Calculated properties

crystal & system & theory & remark & segregation energy from its most stable site in bulk Ir (negative if bound) [eV] \\
\hline
diffusion of N along the Σ9 (221)[1-10] symmetric tilt grain boundary of fcc Ir & - & DFT (r2SCAN) & this method missed its lab check & -1.14 \\
O diffusion along the coincidence interface of Ir(111) with O-terminated α-quartz SiO2(0001) & matched at 13:4 surface cells, rotated by 13.9°, SiO2 strained by -0.4% and -0.4% & DFT (PBEsol) & the same calculation in r2SCAN missed its lab check; an idealized interface; metastable, as the host can rebuild around the defect & -3.05 \\